Simulation summary

crystal; symmetry; system; theory; remark; surface energy [J/m2]
Sc11Ru4; Fm-3m; (311) surface; r2SCAN; -; 1.6
TiW7(111) slab; #123; -; r2SCAN; -; 3.8
Ti10Si3As3; P-62m; (11-22) surface; r2SCAN; -; 1.9
MgCd3Te4(001) slab; #38; -; r2SCAN; -; 0.4
MnFeAl(11-24) slab; #194; -; r2SCAN; perhaps lowered by a distortion; 1.9
L12 Cu3Au(110) slab; -; -; r2SCAN; -; 1.5
Chevrel phase CeMo6S8(10-11) slab; -; -; r2SCAN+rVV10; -; 0.9
LaCoO3(1-11) slab; #15; -; r2SCAN; -; 1.3
Fe6Ga(10-17) slab; #166; -; r2SCAN; -; 2.2
Ba2P7I; P21/m; (102) surface; r2SCAN; -; 0.2
ZrTa2B6; P6/mmm; (10-13) surface; r2SCAN; -; 2.0
Ba2MnF6(10-11) slab; #164; -; r2SCAN+U; perhaps lowered by a distortion; 0.6
BaNi2Zn9(310) slab; #141; NSP calculation; r2SCAN; -; 1.1
YPtCu; Cmcm; (011) surface; r2SCAN; -; 1.3
FeCoB(110) slab; #69; -; r2SCAN; -; 2.6
anti-Ruddlesden–Popper Ba4As2O(110) slab; -; -; r2SCAN+rVV10; may be polar; 1.0
Re2C(10-12) slab; #194; -; r2SCAN; -; 4.0
post-perovskite CaIrO3(023) slab; -; -; r2SCAN; -; 1.5
Cs2CoF6(111) slab; #225; NSP calculation; r2SCAN; -; 0.1
Ca3Al2P4(20-1) slab; #15; -; r2SCAN; -; 0.8
orthorhombic MnAl6(100) slab; -; -; r2SCAN; -; 1.3
Mn3Co4Al; I4/mmm; (110) surface; r2SCAN; -; 2.2
HfTiO4(102) slab; #18; -; r2SCAN; -; 1.2
MnFe7; I4/mmm; (314) surface; r2SCAN; -; 2.4